Simulation summary

Formula	Case	Functional	Remark	Intrinsic activation energy (adsorbed state to transition state) [eV]	Energy of the transition state with respect to the infinitely separated reactants [eV]	E(TS) − E(adsorbed products) [eV]
OH-terminated α-cristobalite SiO2(101) with 4.9 OH nm⁻² as single silanols	reaction O-WF5* + Me2NNH2 → O-WF4(NHNMe2)* + HF (co-reactant's ligand exchange; following O-H* + WF6 → O-WF5* + HF; the grafted W is bonded to one O of the surface), 1.63 nm² cell	r2SCAN+rVV10	this method missed its lab check on barriers	0.92	-0.21	0.58